First-principles data

We ran EAM (force field) on Al3Ni2 (R-3m, No. 166) (uniaxial strain ∥ [0001]: +1%) and found that its strain energy Es is 0.705 meV per atom and its uniaxial stress (tension positive) is 1.639 GPa.
We ran PET-MAD-S 1.6+D3(BJ) (machine-learned potential) on double perovskite Ba2ZnWO6 (uniaxial strain ∥ [110]: +2.4%) and found that its strain energy Es is 3.905 meV per atom and its uniaxial stress (tension positive) is 3.859 GPa.